When Pd substituting for Cu in CuC2N3 (Cmcm) (1 in 6) is calculated with GW (G0W0@r2SCAN) (remark: doubtful), the calculated largest E$_g$ near the Fermi energy is 1.496 eV.
When a neutral zinc-on-mercury antisite defect in tetragonal Cd$_2$HgZnS$_4$ (P-4m2) (32 atoms/cell) is calculated with HSE06, the calculated largest E$_g$ near the Fermi energy is 1.868 eV and the calculated E$_{LUMO}$ − E$_{HOMO}$ is 1.868 eV.
When a neutral interstitial helium atom in rhombohedral RbTlC$_2$O$_6$ (R-3) (40 atoms/cell) is calculated with HSE06, the calculated largest E$_g$ near the Fermi energy is 3.392 eV and the calculated E$_{LUMO}$ − E$_{HOMO}$ is 3.392 eV.
We ran HISS on a ruthenium-for-copper substitution in delafossite CuInO$_2$ (site fraction 1/7) and found that its calculated largest E$_g$ near the Fermi energy is 1.477 eV, its calculated E$_{LUMO}$ − E$_{HOMO}$ is 1.477 eV, its net magnetic moment of the simulation cell (spin only) is 3 Bohr magnetons and its maximum atom-resolved spin moment is 1.818 Bohr magnetons.
When a neutral germanium-on-tin antisite defect (site 2 of 2) in trigonal Sn$_2$GeS$_3$Se$_3$ (P3m1) (36 atoms/cell) is calculated with DD-r2SCANH, the calculated largest E$_g$ near the Fermi energy is 1.045 eV and the calculated E$_{LUMO}$ − E$_{HOMO}$ is 1.045 eV.
When orthorhombic Cd$_4$Zn$_3$Te$_7$ (Imm2) is calculated with PBEsol, the calculated largest E$_g$ near the Fermi energy is 0.802 eV and the calculated E$_{LUMO}$ − E$_{HOMO}$ is 0.802 eV.
We ran HSE06 on Cd2Hg2STe3 (Pmm2) and found that its calculated largest E$_g$ near the Fermi energy is 0.608 eV and its calculated E$_{LUMO}$ − E$_{HOMO}$ is 0.608 eV.
We ran WC on a neutral O interstitial in RbNaTeBr6 (P312) (27-atom cell) and found that its calculated largest E$_g$ near the Fermi energy is 1.878 eV and its calculated E$_{LUMO}$ − E$_{HOMO}$ is 1.878 eV.